Task: estimate the r²SCAN result for NaNi₂S₃ in R3̄m.
Answer: low-frequency dielectric constant 18